We ran r²SCAN on amorphous Fe₇₀B₂₄P₆ alloy (remark: a learned potential made the glass) and found that its isochoric specific heat capacity from harmonic phonons at 100 K is 0.227 J g⁻¹ K⁻¹, its isochoric specific heat capacity from harmonic phonons at 150 K is 0.335 J g⁻¹ K⁻¹, its isochoric specific heat capacity from harmonic phonons at 200 K is 0.404 J g⁻¹ K⁻¹, its isochoric specific heat capacity from harmonic phonons at 250 K is 0.449 J g⁻¹ K⁻¹, its isochoric specific heat capacity from harmonic phonons at 300 K is 0.479 J g⁻¹ K⁻¹ and its isochoric specific heat capacity from harmonic phonons at 400 K is 0.515 J g⁻¹ K⁻¹. When a-Se₅₆As₄₄ is calculated with r2SCAN+rVV10 (remark: a learned potential made the glass), the isochoric specific heat capacity from harmonic phonons at 100 K is 0.225 J g⁻¹ K⁻¹, the isochoric specific heat capacity from harmonic phonons at 150 K is 0.269 J g⁻¹ K⁻¹, the isochoric specific heat capacity from harmonic phonons at 200 K is 0.289 J g⁻¹ K⁻¹, the isochoric specific heat capacity from harmonic phonons at 250 K is 0.301 J g⁻¹ K⁻¹, the isochoric specific heat capacity from harmonic phonons at 300 K is 0.307 J g⁻¹ K⁻¹ and the isochoric specific heat capacity from harmonic phonons at 400 K is 0.314 J g⁻¹ K⁻¹. When amorphous Fe₇₂P₁₂B₁₁W₅ alloy is calculated with r²SCAN (remark: a learned potential made the glass), the isochoric specific heat capacity from harmonic phonons at 500 K is 0.435 J g⁻¹ K⁻¹ and the isochoric specific heat capacity from harmonic phonons at 600 K is 0.442 J g⁻¹ K⁻¹. We ran r2SCAN+rVV10 on a-SiO₂-Na₂O-B₂O₃ (molar ratio 70.1:19.5:10.4) (remark: a learned potential made the glass) and found that its isochoric specific heat capacity from harmonic phonons at 100 K is 0.343 J g⁻¹ K⁻¹, its isochoric specific heat capacity from harmonic phonons at 150 K is 0.501 J g⁻¹ K⁻¹, its isochoric specific heat capacity from harmonic phonons at 200 K is 0.627 J g⁻¹ K⁻¹, its isochoric specific heat capacity from harmonic phonons at 250 K is 0.730 J g⁻¹ K⁻¹, its isochoric specific heat capacity from harmonic phonons at 300 K is 0.817 J g⁻¹ K⁻¹ and its isochoric specific heat capacity from harmonic phonons at 400 K is 0.949 J g⁻¹ K⁻¹. We ran r²SCAN on amorphous Co₆₄Fe₂₆B₁₀ alloy (remark: a learned potential made the glass; some cells are partly ordered) and found that its isochoric specific heat capacity from harmonic phonons at 500 K is 0.448 J g⁻¹ K⁻¹ and its isochoric specific heat capacity from harmonic phonons at 600 K is 0.454 J g⁻¹ K⁻¹. When a-ZnO-SnO₂-Al₂O₃-Ga₂O₃ (molar ratio 55.1:32.6:6.7:5.6) is calculated with r2SCAN+rVV10 (remark: a learned potential made the glass), the isochoric specific heat capacity from harmonic phonons at 500 K is 0.539 J g⁻¹ K⁻¹ and the isochoric specific heat capacity from harmonic phonons at 600 K is 0.557 J g⁻¹ K⁻¹. When a-Ta₂O₅-TiO₂ (molar ratio 69.5:30.5) is calculated with r2SCAN+rVV10 (remark: a learned potential made the glass), the isochoric specific heat capacity from harmonic phonons at 500 K is 0.381 J g⁻¹ K⁻¹ and the isochoric specific heat capacity from harmonic phonons at 600 K is 0.395 J g⁻¹ K⁻¹. We ran r2SCAN+rVV10 on a-Ta₂O₅-PbO (molar ratio 66.7:33.3) (remark: a learned potential made the glass) and found that its isochoric specific heat capacity from harmonic phonons at 100 K is 0.129 J g⁻¹ K⁻¹, its isochoric specific heat capacity from harmonic phonons at 150 K is 0.181 J g⁻¹ K⁻¹, its isochoric specific heat capacity from harmonic phonons at 200 K is 0.220 J g⁻¹ K⁻¹, its isochoric specific heat capacity from harmonic phonons at 250 K is 0.250 J g⁻¹ K⁻¹, its isochoric specific heat capacity from harmonic phonons at 300 K is 0.272 J g⁻¹ K⁻¹ and its isochoric specific heat capacity from harmonic phonons at 400 K is 0.302 J g⁻¹ K⁻¹. When a-S₇₁As₂₉ is calculated with r2SCAN+rVV10 (remark: a learned potential made the glass), the isochoric specific heat capacity from harmonic phonons at 500 K is 0.537 J g⁻¹ K⁻¹ and the isochoric specific heat capacity from harmonic phonons at 600 K is 0.543 J g⁻¹ K⁻¹. When a-Al₂O₃-SiO₂-CaO (molar ratio 52.7:35.1:12.2) is calculated with r2SCAN+rVV10 (remark: a learned potential made the glass), the isochoric specific heat capacity from harmonic phonons at 100 K is 0.241 J g⁻¹ K⁻¹, the isochoric specific heat capacity from harmonic phonons at 150 K is 0.408 J g⁻¹ K⁻¹, the isochoric specific heat capacity from harmonic phonons at 200 K is 0.552 J g⁻¹ K⁻¹, the isochoric specific heat capacity from harmonic phonons at 250 K is 0.671 J g⁻¹ K⁻¹, the isochoric specific heat capacity from harmonic phonons at 300 K is 0.766 J g⁻¹ K⁻¹ and the isochoric specific heat capacity from harmonic phonons at 400 K is 0.902 J g⁻¹ K⁻¹. We ran r2SCAN+rVV10 on amorphous Si52Al29Zr10B9 oxynitride with 16% N (remark: a learned potential made the glass) and found that its isochoric specific heat capacity from harmonic phonons at 100 K is 0.229 J g⁻¹ K⁻¹, its isochoric specific heat capacity from harmonic phonons at 150 K is 0.374 J g⁻¹ K⁻¹, its isochoric specific heat capacity from harmonic phonons at 200 K is 0.499 J g⁻¹ K⁻¹, its isochoric specific heat capacity from harmonic phonons at 250 K is 0.604 J g⁻¹ K⁻¹, its isochoric specific heat capacity from harmonic phonons at 300 K is 0.690 J g⁻¹ K⁻¹ and its isochoric specific heat capacity from harmonic phonons at 400 K is 0.817 J g⁻¹ K⁻¹. When a-Te₈₄Ge₉S₇ is calculated with r2SCAN+rVV10 (remark: a learned potential made the glass), the isochoric specific heat capacity from harmonic phonons at 100 K is 0.174 J g⁻¹ K⁻¹, the isochoric specific heat capacity from harmonic phonons at 150 K is 0.193 J g⁻¹ K⁻¹, the isochoric specific heat capacity from harmonic phonons at 200 K is 0.202 J g⁻¹ K⁻¹, the isochoric specific heat capacity from harmonic phonons at 250 K is 0.206 J g⁻¹ K⁻¹, the isochoric specific heat capacity from harmonic phonons at 300 K is 0.209 J g⁻¹ K⁻¹ and the isochoric specific heat capacity from harmonic phonons at 400 K is 0.211 J g⁻¹ K⁻¹. We ran r2SCAN+rVV10 on a-TiO₂-Y₂O₃ (molar ratio 78:22) (remark: a learned potential made the glass) and found that its isochoric specific heat capacity from harmonic phonons at 500 K is 0.681 J g⁻¹ K⁻¹ and its isochoric specific heat capacity from harmonic phonons at 600 K is 0.705 J g⁻¹ K⁻¹. When a-Te₈₄As₈Se₈ is calculated with r2SCAN+rVV10 (remark: a learned potential made the glass), the isochoric specific heat capacity from harmonic phonons at 100 K is 0.176 J g⁻¹ K⁻¹, the isochoric specific heat capacity from harmonic phonons at 150 K is 0.192 J g⁻¹ K⁻¹, the isochoric specific heat capacity from harmonic phonons at 200 K is 0.199 J g⁻¹ K⁻¹, the isochoric specific heat capacity from harmonic phonons at 250 K is 0.202 J g⁻¹ K⁻¹, the isochoric specific heat capacity from harmonic phonons at 300 K is 0.204 J g⁻¹ K⁻¹ and the isochoric specific heat capacity from harmonic phonons at 400 K is 0.206 J g⁻¹ K⁻¹. When a-Ge₃₄Te₃₀Ga₂₀Se₁₆ is calculated with r2SCAN+rVV10 (remark: a learned potential made the glass), the isochoric specific heat capacity from harmonic phonons at 100 K is 0.201 J g⁻¹ K⁻¹, the isochoric specific heat capacity from harmonic phonons at 150 K is 0.237 J g⁻¹ K⁻¹, the isochoric specific heat capacity from harmonic phonons at 200 K is 0.253 J g⁻¹ K⁻¹, the isochoric specific heat capacity from harmonic phonons at 250 K is 0.262 J g⁻¹ K⁻¹, the isochoric specific heat capacity from harmonic phonons at 300 K is 0.267 J g⁻¹ K⁻¹ and the isochoric specific heat capacity from harmonic phonons at 400 K is 0.272 J g⁻¹ K⁻¹. When a-Si₀.₅₇C₀.₃₇H₀.₀₆ (ρ = 2.329 g/cm³) is calculated with r2SCAN+rVV10 (remark: a learned potential made the glass), the isochoric specific heat capacity from harmonic phonons at 100 K is 0.207 J g⁻¹ K⁻¹, the isochoric specific heat capacity from harmonic phonons at 150 K is 0.386 J g⁻¹ K⁻¹, the isochoric specific heat capacity from harmonic phonons at 200 K is 0.543 J g⁻¹ K⁻¹, the isochoric specific heat capacity from harmonic phonons at 250 K is 0.672 J g⁻¹ K⁻¹, the isochoric specific heat capacity from harmonic phonons at 300 K is 0.773 J g⁻¹ K⁻¹ and the isochoric specific heat capacity from harmonic phonons at 400 K is 0.912 J g⁻¹ K⁻¹. We ran r2SCAN+rVV10 on a-Se₆₉As₂₆S₅ (remark: a learned potential made the glass) and found that its isochoric specific heat capacity from harmonic phonons at 100 K is 0.231 J g⁻¹ K⁻¹, its isochoric specific heat capacity from harmonic phonons at 150 K is 0.273 J g⁻¹ K⁻¹, its isochoric specific heat capacity from harmonic phonons at 200 K is 0.295 J g⁻¹ K⁻¹, its isochoric specific heat capacity from harmonic phonons at 250 K is 0.306 J g⁻¹ K⁻¹, its isochoric specific heat capacity from harmonic phonons at 300 K is 0.313 J g⁻¹ K⁻¹ and its isochoric specific heat capacity from harmonic phonons at 400 K is 0.320 J g⁻¹ K⁻¹. When a-N₅Si₉₅ (ρ = 2.368 g/cm³) is calculated with r2SCAN+rVV10 (remark: a learned potential made the glass), the isochoric specific heat capacity from harmonic phonons at 100 K is 0.291 J g⁻¹ K⁻¹, the isochoric specific heat capacity from harmonic phonons at 150 K is 0.457 J g⁻¹ K⁻¹, the isochoric specific heat capacity from harmonic phonons at 200 K is 0.580 J g⁻¹ K⁻¹, the isochoric specific heat capacity from harmonic phonons at 250 K is 0.665 J g⁻¹ K⁻¹, the isochoric specific heat capacity from harmonic phonons at 300 K is 0.724 J g⁻¹ K⁻¹ and the isochoric specific heat capacity from harmonic phonons at 400 K is 0.794 J g⁻¹ K⁻¹. When amorphous La61Al39 oxynitride with 49% N is calculated with r2SCAN+rVV10 (remark: a learned potential made the glass), the isochoric specific heat capacity from harmonic phonons at 100 K is 0.172 J g⁻¹ K⁻¹, the isochoric specific heat capacity from harmonic phonons at 150 K is 0.247 J g⁻¹ K⁻¹, the isochoric specific heat capacity from harmonic phonons at 200 K is 0.303 J g⁻¹ K⁻¹, the isochoric specific heat capacity from harmonic phonons at 250 K is 0.345 J g⁻¹ K⁻¹, the isochoric specific heat capacity from harmonic phonons at 300 K is 0.375 J g⁻¹ K⁻¹ and the isochoric specific heat capacity from harmonic phonons at 400 K is 0.414 J g⁻¹ K⁻¹. We ran r2SCAN+rVV10 on a-Si₀.₁₃C₀.₄₃N₀.₁₅H₀.₂₉ (ρ = 1.940 g/cm³) (remark: a learned potential made the glass) and found that its isochoric specific heat capacity from harmonic phonons at 500 K is 1.34 J g⁻¹ K⁻¹ and its isochoric specific heat capacity from harmonic phonons at 600 K is 1.49 J g⁻¹ K⁻¹. We ran r2SCAN+rVV10 on a-SiO₂-TiO₂-SrO (molar ratio 66:25:9) (remark: a learned potential made the glass) and found that its isochoric specific heat capacity from harmonic phonons at 500 K is 0.857 J g⁻¹ K⁻¹ and its isochoric specific heat capacity from harmonic phonons at 600 K is 0.906 J g⁻¹ K⁻¹. When a-Se₈₅As₁₅ is calculated with r2SCAN+rVV10 (remark: a learned potential made the glass), the isochoric specific heat capacity from harmonic phonons at 100 K is 0.229 J g⁻¹ K⁻¹, the isochoric specific heat capacity from harmonic phonons at 150 K is 0.268 J g⁻¹ K⁻¹, the isochoric specific heat capacity from harmonic phonons at 200 K is 0.287 J g⁻¹ K⁻¹, the isochoric specific heat capacity from harmonic phonons at 250 K is 0.298 J g⁻¹ K⁻¹, the isochoric specific heat capacity from harmonic phonons at 300 K is 0.304 J g⁻¹ K⁻¹ and the isochoric specific heat capacity from harmonic phonons at 400 K is 0.310 J g⁻¹ K⁻¹. When a-SnO₂-Ga₂O₃-WO₃ (molar ratio 72.8:15.6:11.6) is calculated with r2SCAN+rVV10 (remark: a learned potential made the glass), the isochoric specific heat capacity from harmonic phonons at 100 K is 0.159 J g⁻¹ K⁻¹, the isochoric specific heat capacity from harmonic phonons at 150 K is 0.239 J g⁻¹ K⁻¹, the isochoric specific heat capacity from harmonic phonons at 200 K is 0.301 J g⁻¹ K⁻¹, the isochoric specific heat capacity from harmonic phonons at 250 K is 0.349 J g⁻¹ K⁻¹, the isochoric specific heat capacity from harmonic phonons at 300 K is 0.384 J g⁻¹ K⁻¹ and the isochoric specific heat capacity from harmonic phonons at 400 K is 0.430 J g⁻¹ K⁻¹. When amorphous Ta90Pb10 oxide is calculated with r2SCAN+rVV10 (remark: a learned potential made the glass), the isochoric specific heat capacity from harmonic phonons at 500 K is 0.333 J g⁻¹ K⁻¹ and the isochoric specific heat capacity from harmonic phonons at 600 K is 0.345 J g⁻¹ K⁻¹.